First-principles data

an O vacancy with added N near the interface of nitrided SiO2 on the polar faces of 4H-SiC, 0.9 Å into the amorphous SiO2 from interface 1, the Si face, (0001), of 4H-SiC against nitrided SiO2
functional: HSE06
remark: one site in one model; its rebonding leaves an atom further out short of a bond
net spin moment of the cell at charge +1: 0.00 μ_B
shortest bond length of the N atom, to C, charge state +1: 1.572 Å
IAO charge of the N atom, charge state +1: -0.81 e